| Crystal | Space group | System | Method | Energy of substitution [eV] |
|---|---|---|---|---|
| Cd3Zn3S2Se4 | Pm, no. 6 | point defect Cl_S (next to 2 Cd and 2 Zn), 1 in 4 | r2SCAN+rVV10 | 1.16 |
| Hf2Ge | I4/mcm, no. 140 | point defect Cu_Ge, 1 in 8 | HSE | 2.34 |